Simulation summary

Crystal, System, Theory, Minimum Co–Si bond length [Å], max. Co-Si bond distance [Å], Co–Ti bond length to the adsorbate [Å]
pristine CoSi2(111) terminated by a complete Si–Co–Si triple layer, "surface Co atom (bonded to 7 Si, and to Ti of the adsorbate; 0.7 Å below the adsorbate-free surface's top heavy atom) beside intact adsorbed Ti(OMe)4, surface coverage 0.91 nm⁻²", r2SCAN+rVV10, 2.27, 2.34, 2.48